compound; system; method; remark; per-cell infrared absorption intensity for light polarized normal to the surface [km/mol]
alpha-cristobalite SiO2 (101) surface carrying 4.9 × 10¹⁴ single silanols/cm²; "band of the Si-O stretch of O bonded to Hf and Si (mixed with the Hf-O stretch of O bonded to Hf and Si; one mode per cell) at the reacting site after the step O-HfI3* + H2S → O-HfI2(SH)* + HI (earlier: HfI4 binds at O-H and loses I as HI), 1.6 nm² supercell"; rev-vdW-DF2; "not checked against measurements; the product may have lower forms"; 130